Calculated properties

Q: What does r2SCAN meta-GGA give for a (10-11) film of FeSn (about 8 Å thick) (remark: doubtful)?
A: The work function Φ is 4.49 eV.

Task: estimate the HSE06 hybrid DFT result for neutral antisite phosphorus on the antimony sublattice (P_{Sb}) in In4P3Sb (R3m) (relative to the pure elements, supercell of 32 atoms) (remark: doubtful: it includes the strain energy of another functional's geometry).
Answer: defect formation enthalpy ΔHf -0.50 eV

Task: estimate the LDA+U result for a film with its surfaces parallel to the (001) planes of ErTiGe (roughly 8 Å in thickness, outermost Er sites occupied by Gd).
Answer: work function Φ 2.95 eV

Q: What does GW (G0W0@r²SCAN) give for thallium(I) chloride (001) (Fm-3m) (slab thickness = 19.0 Å)?
A: The theoretical smallest valence-to-conduction band gap at the same k-point is 4.705 eV.
Experiment gives bulk TlCl (CsCl structure, Pm-3m) a smallest direct gap of 3.41 eV (4.2 K, X6+ to X6-).

Task: estimate the DFT (PBEsol) result for Ti substituting for V in VRh3 (Pm-3m) (25% Ti).
Answer: near-Fermi-level density of states (DOS, window half-width ≈ 0.4 eV) 0.708 states/eV per atom

Task: estimate the HSE06 hybrid DFT result for SrSnTeO6 (P312).
Answer: unit-cell parameter a 5.308 Å, unit-cell parameter c 5.382 Å, volumetric mass density 5.437 g/cm3, average nearest-neighbour interatomic distance 2.012 Å and smallest interatomic separation 1.927 Å

Task: estimate the PET-MAD-S 1.6 (machine-learned potential) result for Nb2Mo7W5 (Pm).
Answer: compression modulus 195 GPa

Task: estimate the v2-sregTM result for Ti4AuGaC2 (P-6m2) (remark: doubtful: the average over energy may be far from the value at the Fermi level itself, and can even change the other way).
Answer: near-Fermi-level density of states (DOS, window half-width ≈ 0.4 eV) 0.569 states/eV per atom

Task: estimate the PET-OMat-S (machine-learned potential) result for IrNi5 (Cm).
Answer: compression modulus 215 GPa

Task: estimate the MACE-MPA-0 (machine-learned potential) result for neutral antisite boron on the nitrogen sublattice (B_{N}) in Y2CoNiB2N2 (P-4m2) (relative to the pure elements, supercell of 32 atoms).
Answer: defect formation enthalpy ΔHf 3.26 eV

Task: estimate the HSE12s result for Ba2SiO2S2 (P21/m).
Answer: theoretical VBM–CBM gap 4.49 eV

Task: estimate the PET-OMat-S (machine-learned potential) result for indium at the zinc position (In_{Zn}) in SrZn2 (P6/mmm) (site fraction 1/24).
Answer: substitution energy E_sub -0.14 eV

Task: estimate the PET-OMat-S (machine-learned potential) result for YCu3P2 (C2/m).
Answer: polycrystalline shear modulus in the Voigt-Reuss-Hill approximation 36.82 GPa, Young's modulus (Voigt–Reuss–Hill average) 95.83 GPa, VRH Poisson's ratio 0.301, longitudinal sound velocity vl (polycrystalline) 4.529 km s⁻¹, transverse wave speed cT in a polycrystalline solid 2.415 km s⁻¹ and Debye temperature from elastic constants 325.9 K

Task: estimate the TASK result for a (010) film of Cd2HgTe3 (about 14 Å thick ({110} on the underlying cubic axes)).
Answer: electron affinity (EA) 3.58 eV

Task: estimate the TM result for sulfur at the phosphorus position (S_{P}) in RbKAuP (Ama2) (site fraction 1/8) (remark: doubtful: it includes the strain energy of another functional's geometry).
Answer: substitution energy E_sub -0.32 eV

Q: What does HISS give for the (100) surface of AcBr2I (Cmcm) (9.6 Å film)?
A: The electron affinity (EA) is 2.64 eV.